| Formula | Symmetry | Case | Method | Remark | Result |
|---|---|---|---|---|---|
| Na2UI6 | R-3 | sheet, 1 layer | r2SCAN+D3(BJ) | - | theoretical electronic band gap 1.00 eV |
| TaMo2BC | Pmc21 | - | rev-vdW-DF2 | doubtful: it includes the strain energy of another functional's geometry | enthalpy of mixing ΔH_mix from the P4/mbm end members TaMo2B2 and TaMo2C2 46.67 meV/atom |